1. low-density amorphous structure of InGaZnO4 at 5.53 grams per cubic centimetre, Ga atom (bonded to 5 O; 3.85 Å from the defect) at an O vacancy holding one H (charge -1; as H on metal; the missing O was bonded to 1 In, 1 Ga and 2 Zn; nearest metals Zn at 1.9 Å, Ga at 1.9 Å, In at 2.3 Å, Zn at 2.4 Å and Ga at 3.5 Å): DFT-r2SCAN (remark: such values missed their lab check; a learned potential made the glass; it may ionize in a larger cell; metals trap two of the electrons, and in HSE06 such forms are almost never as stable as charge +1) gallium-71 quadrupolar coupling C_Q 8.5 MHz, quadrupolar asymmetry parameter ηQ 0.22